## a-In–Ga–Zn–O with cation ratio In:Ga:Zn = 1:3:6, Ga atom (neighbours O at 1.82, 1.89, 1.92, 2.03 and 2.05 Å; nearest metal Zn at 2.86 Å), quenched structure 4, no defects
r2SCAN results
remark: not checked against measurements; a learned potential made the glass
initial-state Ga 1s core-level shift (CLS) from the mean Ga binding energy in the defect-free film: -0.26 eV

## the gas-phase dissociation WOCl4(NCMe)⁻ (in loosely held pieces) → WOCl3(NCMe)⁻ + Cl, NCMe: acetonitrile
ωB97M-V//ωB97X-D3(BJ) results
remark: not checked against measurements; a ground state's spin is unsure
energy of dissociation at 0 K: 4.16 eV

## gas-phase dissociative electron attachment e⁻ + BMe(AsH3) → B(AsH3) + CH3⁻
PBE0-D3(BJ)//ωB97X-D3(BJ) results
remark: not checked against measurements; a ground state's spin is unsure
Eth (thermochemical, 0 K): 3.69 eV

## aqueous deprotonation with ligand loss [Co(C5H7O2)(H2O)4]⁺ → [Co(C5H7O2)(OH)(H2O)2] + H2O + H⁺, ligand, in any protonation state: acetylacetonate
LC-ωPBE-D3(BJ)/SMD//B3LYP-D4 with no outer waters and a literature proton hydration energy results
remark: the same calculation in ωB97M-V/SMD missed its lab check; the method's mean absolute error on like measurements is 4.1 log units
acid ionization constant (pK_a) at 25 °C: 11.4

## zinc-blende BP (F-43m), Mo on B's site, charge -1, no free-carrier scattering
r²SCAN + T-matrix and Boltzmann transport results
remark: this method missed its lab check on dopants that give free carriers
threshold defect concentration (10% decrease in lattice thermal conductivity κ_lat, 300 K): 9.5e+17 cm^-3
threshold defect concentration (50% decrease in lattice thermal conductivity κ_lat, 300 K): 2.5e+19 cm^-3

## freestanding (0001)-oriented film of wurtzite AlN (P63mc, 5 cation layers thick), bare, faces named by its polarization as cut
one-shot HSE06 on r²SCAN+rVV10 orbitals and geometries results
remark: not checked against measurements; the film left that phase as it relaxed, and what it became depends on the search
surface excess energy per unit area relative to the parent crystal, averaged over both sides: 2.623 J/m2
formation energy E_f with respect to bulk wurtzite (P63mc): 545.7 meV per cation

## Cl on S's site in free-standing monolayer WS2 (2H) under 2% biaxial tension
r²SCAN+rVV10 results
remark: depends on the cell's size; a carrier spreads over the cell; a lower bound, as the guest's own compounds aren't counted; not checked against measurements
formation energy at q = 0 under tungsten-rich conditions with Cl2 gas as the chlorine source: 0.13 eV
formation energy at q = 0 under sulfur-rich conditions with Cl2 gas as the chlorine source: 1.39 eV

## the gas-phase dissociative ionization e⁻ + Ir(OMe) → Ir + OCH3⁺ (rearranged) + 2 e⁻
PBE0-D3(BJ)//ωB97X-D3(BJ) results
remark: not checked against measurements
Eth (thermochemical, 0 K): 10.03 eV

## 180° wall between polar domains on the (10-10) plane of wurtzite CuI, IDB* model of the zigzag inversion domain boundary, ε11 = ε22 = +3% (3 = polar axis)
r2SCAN results
remark: not checked against measurements
domain-wall energy: 47.7 mJ/m²
domain-wall sideways-motion barrier per unit area (entire wall advancing one step): 74.4 mJ/m²
difference in polarization between the domains on either side of the wall: 48.7 μC cm⁻²

## tetragonal (P42/nmc) phase of HfO2 doped with Sr on 3.12% of cation sites, with 1.56% of the O sites vacant for charge compensation, unstressed, disorder represented by a single Hf31SrO63 quasirandom cell
r²SCAN+rVV10 results
remark: this method missed its lab check; the tetragonal cell is distorted, and is tetragonal only on average
ΔE vs. Pca2_1: 44.7 meV per formula unit

## N on O's site in amorphous Ga-Zn oxide (Ga:Zn = 1:1), at an O site originally bonded to Ga at 1.80 Å, Zn at 1.85 Å, Zn at 1.96 Å
HSE06 (relaxed in HSE06) results
remark: a learned potential made the glass; not checked against measurements, and a related check on crystals missed; the RPA puts such levels lower in energy; one site in one model
transition level ε(-1/+1) measured down from the CBM: 1.27 eV

## methylated amorphous SiO2 with 2.8 Si-CH3/nm² and 1.4 OH/nm² (model of SiOCH), reaction O-H* + Zr(NMe2)4 → O-Zr(NMe2)3* + HNMe2 (Zr(NMe2)4 = tetrakis(dimethylamido)zirconium), supercell area 1.45 nm², p_gas = 10 Pa
transition-state theory on r²SCAN+rVV10 results
remark: this method missed its lab check on sticking probabilities; an upper limit; no saddle was found; one patch of a glass that a learned potential made; the slab may have a lower form
log10 of net reaction events per site per second at 150 °C, disregarding competing reactions: 4.2
log10 of net reaction events per site per second at 250 °C, disregarding competing reactions: 4.1
log10 of net reaction events per site per second at 350 °C, disregarding competing reactions: 4.1
log10 of net reaction events per site per second at 450 °C, disregarding competing reactions: 4.1